DFT results

With DD-PBE0 on HSE06 geometries, we obtain for Al on Hf's site next to Ti on Hf's site in monoclinic HfO2 (P21/c) (charge 0, spin 1/2, about C1 symmetry, nucleus: O with 1 Al at 2.10 Å, 1 Ti at 2.24 Å and 1 Hf at 2.26 Å, with the most spin) (remark: a lower, rearranged state exists) a ¹⁷O A_iso of -47.9 MHz, a ¹⁷O anisotropic hfi parameter (A∥ − a)/2 of -128 MHz, a nuclear quadrupole coupling constant of ¹⁷O of -14.2 MHz and an atomic spin population (Voronoi partitioning) of 0.879 electrons.

Calculations on a Si–Ge defect pair (Si_{Al}–Ge_{Al}) in corundum (alumina) (charge -1, spin 1/2, about C3 symmetry, nucleus: O with 1 Si at 1.77 Å and 2 Al at 1.81 to 1.84 Å, 2.77 Å from the atom with the most spin, mean of 3 alike) with PBEsol on HSE06 geometries (remark: this charge is never the stable one) yield a ¹⁷O A_iso of -25.9 MHz, a ¹⁷O anisotropic hfi parameter (A∥ − a)/2 of -3.97 MHz, a nuclear quadrupole coupling constant of ¹⁷O of 4.45 MHz and an atomic spin population (Voronoi partitioning) of 0.040 electrons.

With PBEsol on HSE06 geometries, we obtain for a Ni dopant on a Zr site (Ni_{Zr}) in monoclinic zirconia (No. 14) (charge 0, spin 1, about C1 symmetry, nucleus: O with 1 Ni at 2.18 Å and 2 Zr at 2.25 to 2.28 Å, 2.18 Å from the atom with the most spin) (remark: a lower, rearranged state exists; not a gapped ground state in this method) a ¹⁷O A_iso of -35.5 MHz, a ¹⁷O anisotropic hfi parameter (A∥ − a)/2 of -39.1 MHz, a nuclear quadrupole coupling constant of ¹⁷O of -8.24 MHz and an atomic spin population (Voronoi partitioning) of 0.742 electrons.